{"formula": "4H-SiC", "case": "Ta replacing C (Ta_C), 4H, C(k) site, q = +2, 1 unpaired electron, off-center Ta, phonon-carrier scattering neglected, directionally averaged", "xc": "PBEsol (partly with r²SCAN force constants) + T-matrix and Boltzmann transport", "remark": "the same calculation in r2SCAN missed its lab check on dopants that give free carriers; the defect's scattering is probably a little low; leaves out scattering by the defect's spin or reorientation; rough, as it's largely extrapolated to long waves; from a small supercell, whose images affect the defect strongly", "phononic thermal conductivity at room temperature with 1 × 10²¹ defects per cubic centimetre [W/(m K)]": 24.8}